Simulation summary

With r²SCAN, we obtain for a suspended (100)-oriented film, 1.1 nm in thickness, of cobalt monosilicide [P2_13] (20 atomic layers, Co/Si termination on both surfaces, each cut 0.87 Å above the next Co/Si layer, ordered H adlayer on the top surface at 5.2 atoms/nm², T = 300 K, transport along the higher-conductance in-plane <100> direction, projected onto atomic spheres) (remark: magnetic here, unlike the bulk, perhaps spuriously; functionals differ widely on its moments) a fraction of the ballistic conductance carried by layer 12 from the top (Co) of 7.5 %, a fraction of the ballistic conductance carried by layer 13 from the top (Co) of 7.8 %, a fraction of the ballistic conductance carried by layer 14 from the top (Si) of 0.8 %, a fraction of the ballistic conductance carried by layer 15 from the top (Si) of 0.7 %, a fraction of the ballistic conductance carried by layer 16 from the top (Co) of 7.8 % and a fraction of the ballistic conductance carried by layer 17 from the top (Co) of 17.9 %. Calculations on zinc blende Ga0.75Sc0.25N with In on 8.33% of the cation sites (stress-free, one quasi-random Ga32Sc12In4N48 cell) with LDA (remark: not checked against measurements) yield an a-axis length of 4.583 Å.